First-principles data

SiSe2 [P-3m1]
functional: HSE06+D3
calculated direct band gap: 1.91 eV
D<sub>calc</sub>: 5.11 g/cm^3
formation energy ΔE<sub>cp</sub> relative to the most competing phases: 53 meV atom⁻¹
lab value: SiSe2 (phase not stated): density = 3.665 g/cm³

Ca<sub>4</sub>MgSn<sub>3</sub> [I4/mcm, #140]
functional: r2SCAN+rVV10
D<sub>calc</sub>: 3.98 g/cm^3
formation energy ΔE<sub>cp</sub> relative to the most competing phases: 9 meV atom⁻¹
cohesive energy: 3.36 eV per atom
total density of states (TDOS) at E<sub>F</sub>: 0.84 per eV per atom